crystal & system & theory & remark & Ru 3d5/2 binding energy shift relative to the substrate peak [eV] \\
\hline
RuAl(110) (clean surface) & surface Ru atom (bonded to 6 Al and 4 Ru, and to O of the adsorbate; level with the adsorbate-free surface's top heavy atom) beside intact adsorbed EtCOOH, 1.00 nm⁻² coverage & RPBE ΔSCF on r2SCAN+rVV10 geometries & its lab check passed, but had no case like this & 0.00 \\